First-principles data

[r2SCAN+rVV10] amorphous HfO₂ film surface with an areal OH density of 6.7/nm², reaction WCl5 → WCl4* + Cl*, 1.19 nm² supercell (remark: one patch of a glass that a learned potential made; other bonds change too): dTS(W–O) of the bond formed in the reaction = 1.76 Å, dTS(Cl–Hf) of the bond formed in the reaction = 3.43 Å, W–Cl separation at the saddle point for the bond that breaks = 2.66 Å, lower limit of the transition-state imaginary frequency = 46 1/cm, zero-point energy difference between the transition state and the separated reactants = 0.05 eV